Formula, System, Functional, Remark, Result
C at the coincidence interface of Al(111) with Al2-terminated α-Al2O3(0001), "Γ = 1/0.83 atoms/nm², 3:1 interface supercell, twisted by 30°, Al2O3 lattice strained 2.8% and 2.8%", r2SCAN, "this method missed its lab check; an idealized interface, with no sites tried inside the Al2O3; the interface's composition is only metastable; a lower, rearranged form isn't counted; the fracture surfaces are metastable; the conductor would break within itself first; the functionals rank two forms differently", "Rice-Wang strengthening energy per solute atom (positive = strengthening, negative = embrittling), solute remaining on the Al2O3 surface -0.06 eV; solute-induced change in the work of separation per unit area, with the solute left on the Al2O3 fracture surface -0.01 J/m²"
interstitial F at the (101) twin grain boundary in C54-phase TiSi2, "solute coverage of one atom per 0.80 nm², a < b < c setting", r2SCAN, not checked against measurements; the host has moments that may be an artifact, "Rice-Wang change in work of separation per solute atom, solute left in its as-cleaved position (negative if embrittling) -3.86 eV; solute-induced change in work of separation, without solute migration to a more stable surface site -0.77 J/m²; free-surface segregation energy from an interstitial site in bulk TiSi2 (negative if bound), solute left where the cleavage finds it -4.19 eV"
Mg-doped Σ7 (321)[-111] symmetric tilt grain boundary in bcc Mo, areal solute density 1/0.93 nm⁻², r2SCAN, only its sign was checked against measurements, "Rice-Wang change in work of separation per solute atom, solute left in its as-cleaved position (negative if embrittling) -0.65 eV; solute-induced change in work of separation, without solute migration to a more stable surface site -0.11 J/m²"
"B at the Ir/β-Si3N4 coincidence phase boundary, (111) plane of Ir against (0001) plane of β-Si3N4", "Γ = 1/1.60 atoms/nm², 25:3 interface supercell, twisted by 30°, Si3N4 lattice strained 3.2% and 3.2%", RPBE, "the same calculation in r2SCAN missed its lab check; an idealized interface, with no sites tried inside the Si3N4; the fracture surfaces are metastable", "Rice-Wang strengthening energy per solute atom (positive = strengthening, negative = embrittling), solute remaining on the Ir surface 1.27 eV"
B at the Mo(110)/TiN(111) coincidence interface with Ti-terminated TiN, "Γ = 1/0.98 atoms/nm², 14:13 interface supercell, twisted by 0.8°, TiN lattice strained 0.2% and -2.7%", RPBE, "the same calculation in r2SCAN missed its lab check; an idealized interface, with no sites tried inside the TiN", "Rice-Wang strengthening energy per solute atom (positive = strengthening, negative = embrittling), solute remaining on the Mo surface 0.20 eV"
N dopant at the coincidence-site-lattice interface between Ir(111) and two stacked graphene sheets, "0.83 nm² per solute atom, 13:16 coincidence of surface unit cells, 13.9° in-plane rotation, strain in graphene of -0.5% and -0.5%", rev-vdW-DF2, "the same calculation in r2SCAN missed its lab check; an idealized interface, with no sites tried inside the graphene", "segregation-induced change in the ideal work of separation per solute atom left on the graphene side (Rice-Wang, negative = embrittling) 4.59 eV"
S impurity at the Σ5 (210)[001] symmetric tilt grain boundary in face-centered cubic Cu, areal solute density 1/0.86 nm⁻², r2SCAN, only its sign was checked against measurements, "Rice-Wang change in work of separation per solute atom, solute left in its as-cleaved position (negative if embrittling) -1.32 eV; solute-induced change in work of separation, without solute migration to a more stable surface site -0.25 J/m²"
Cu substituting for Co at the coincidence interface of Si-terminated CoSi2(111) with β-Si3N4(0001), "Γ = 1/0.49 atoms/nm², 4:1 interface supercell, twisted by 0°, Si3N4 lattice strained -1.2% and -1.2%", RPBE, "the same calculation in r2SCAN missed its lab check; an idealized interface, with no sites tried inside the Si3N4; the fracture surfaces are metastable", "Rice-Wang strengthening energy per solute atom (positive = strengthening, negative = embrittling), solute remaining on the CoSi2 surface -0.11 eV"
Si at the Σ9 (221)[1-10] symmetric tilt grain boundary in fcc Rh, one solute atom per 0.87 nm², RPBE, only its sign in r2SCAN was checked against measurements, "solute-induced change in the work of separation per solute atom in the Rice-Wang model, lowest-energy site on either fracture surface (negative = embrittling) -0.30 eV"
S substituting for Co at the coincidence interface of Si-terminated CoSi2(111) with Ta-terminated WC-type TaN(0001), "Γ = 1/0.86 atoms/nm², 7:12 interface supercell, twisted by 10.9°, TaN lattice strained -2.2% and -2.2%", RPBE, "the same calculation in r2SCAN missed its lab check; an idealized interface, with no sites tried inside the TaN; the conductor would break within itself first", "Rice-Wang strengthening energy per solute atom (positive = strengthening, negative = embrittling), solute remaining on the CoSi2 surface -1.95 eV"
Al at the Mo(110)/bcc Ta(110) coincidence interface, "A = 0.63 nm² per solute, coincidence lattice of 9:8 surface meshes, azimuthal rotation 19.5°, Ta strained by 1.1% and 1.1%", r2SCAN, "this method missed its lab check; an idealized interface, with no sites tried inside the Ta; an atom of the conductor has entered the other material", "Rice-Wang strengthening energy per solute atom (positive = strengthening, negative = embrittling), solute remaining on the Ta surface -0.68 eV; ΔW_sep per unit area, solute staying with the Ta slab on separation -0.17 J/m²"
sulfur substituting for molybdenum at the (211) twin boundary in C11b MoSi2, areal solute density 1/0.85 nm⁻², r2SCAN, not checked against measurements, "solute-induced change in the work of separation per solute atom in the Rice-Wang model, lowest-energy site on either fracture surface (negative = embrittling) -3.27 eV; ΔW_sep (solute at its lowest-energy fracture-surface site) -0.61 J/m²; free-surface segregation energy ΔE_seg^FS in MoSi2, relative to the solute on a substitutional bulk site, for the most stable site on either fracture surface (negative = segregation favored) -5.67 eV"
Cu occupying Sc sites at the coincidence-lattice interface of Al3Sc(111) against N-terminated TiN(111), "Γ = 1/0.87 atoms/nm², 1:4 interface supercell, twisted by 0°, TiN lattice strained -3.4% and -3.4%", r2SCAN, "this method missed its lab check; an idealized interface, with no sites tried inside the TiN; the conductor would break within itself first", "Rice-Wang strengthening energy per solute atom (positive = strengthening, negative = embrittling), solute remaining on the Al3Sc surface -0.05 eV; solute-induced change in the work of separation per unit area, with the solute left on the Al3Sc fracture surface -0.01 J/m²"
W→Al substitution (W in place of Al) at the Σ3 (112)[1-10] symmetric tilt GB in CsCl-structure NiAl, areal solute density 1/0.80 nm⁻², PBEsol, not checked against measurements, "solute-induced change in the work of separation per solute atom in the Rice-Wang model, lowest-energy site on either fracture surface (negative = embrittling) -0.26 eV"
Co at the (20-21)[1-210] symmetric tilt grain boundary in hcp Ru, one solute atom per 0.72 nm², PBEsol, only its sign in r2SCAN was checked against measurements, "solute-induced change in the work of separation per solute atom in the Rice-Wang model, lowest-energy site on either fracture surface (negative = embrittling) -0.07 eV"
interstitial N at the coincidence interface of tetragonal MoSi2(110) with N-terminated TiN(111), "Γ = 1/0.71 atoms/nm², 4:9 interface supercell, twisted by 0.1°, TiN lattice strained 0.9% and 0.6%", RPBE, "the same calculation in r2SCAN missed its lab check; an idealized interface, with no sites tried inside the TiN; the fracture surfaces are metastable", "Rice-Wang strengthening energy per solute atom (positive = strengthening, negative = embrittling), solute remaining on the TiN surface 0.06 eV"